DFT results

4H-SiC (P6_3mc), substitutional Re impurity at the Si site, 4H polytype, hexagonal silicon site, q = +1, 2 unpaired spins, without phonon-carrier scattering, defect density 1e20 cm⁻³ by r2SCAN + T-matrix and Boltzmann transport (remark: this method missed its lab check on dopants that give free carriers; the defect's scattering is probably a little low; leaves out scattering by the defect's spin or reorientation) -> κ_L (⊥ c, 300 K) 141 W/m·K, phonon thermal conductivity parallel to the c-axis at T = 300 K 123 W/m·K
C (Fd-3m), Ba on C's site, charge +2, 2 unpaired electrons, no free-carrier scattering, 1e20 defects/cm³ by HSE06 (partly with r2SCAN force constants) + T-matrix and Boltzmann transport (remark: the same calculation in r2SCAN missed its lab check on dopants that give free carriers; leaves out scattering by the defect's spin or reorientation; from a small supercell, whose images affect the defect strongly) -> lattice thermal conductivity κ_L at 300 K for a boundary mean free path of 20 nm 60.1 W/m·K, lattice thermal conductivity κ_L at 300 K for a boundary mean free path of 100 nm 153 W/m·K, lattice thermal conductivity κ_L at 300 K for a boundary mean free path of 1000 nm 275 W/m·K